- Cd3Be2STe4 [Cm]: HSE (remark: doubtful: the result may have an error that comes from the set-up or the analysis) d_avg (Be site to first-shell neighbours) 2.402 Å